formula, system, theory, remark, "In 1s binding energy shift in the initial-state approximation, relative to the In mean in the pristine film [eV]", initial-state In 1s core-level shift (CLS) from the same atom's binding energy in the pristine structure [eV]
underdense amorphous InGaZnO4 of density 5.53 g/cm³, "In atom (with a share of the trapped electrons; neighbours O at 2.13, 2.23 and 2.30 Å; nearest metal Zn at 2.82 Å; 4.48 Å from the defect) at interstitial H (charge -1; as a hydroxyl; nearest metals Zn at 2.3 Å, Zn at 2.4 Å, Ga at 3.0 Å, In at 3.0 Å and Zn at 3.0 Å)", r2SCAN meta-GGA, "not checked against measurements; a learned potential made the glass; metals trap two of the electrons, and in HSE06 such forms are almost never as stable as charge +1; includes a lasting rearrangement of the glass; without the cell's charged background, about 0.2 eV higher per unit of positive charge; with the core hole its sign may differ", 0.20, 0.00